First-principles data

Within PBE+D3(BJ), a sheet of InGaSSe [R3m] (4 layers) is found to have an avg. NN distance rNN of 2.508 Å, a height difference Δz between the highest and lowest atoms of 29.02 Å and a mean layer spacing of 8.002 Å.
A free-standing 2D crystal of monoclinic NbMoReS6 [Cm] (3 layers) was studied in r2SCAN+D3(BJ) (remark: doubtful), where its VBM depth below vacuum equals 5.35 eV.
the monoclinic Ag2CO3 (001) surface (4.9 Å film) was studied in DFT-PBE, where its VBM depth below vacuum equals 5.82 eV.
A free-standing 2D crystal of rhombohedral SnZnTe2 [R3m] (2 layers) was studied in rev-vdW-DF2, where its avg. NN distance rNN equals 2.731 Å, its height difference Δz between the highest and lowest atoms equals 13.50 Å and its mean layer spacing equals 8.386 Å.